crystal  space group  functional  formation enthalpy [eV per atom]  experimental value
KNbO$_5$Ti  Pnma, orthorhombic  r2SCAN+rVV10  -3.0  -
Nb$_5$Te$_4$  I4/m, tetragonal  r2SCAN  -0.5  -
Li4V7O12  P21  r2SCAN+U  -2.4  -
aluminum nitride  -  r2SCAN  -1.6  formation enthalpy -318 kJ/mol (hexagonal, 298 K)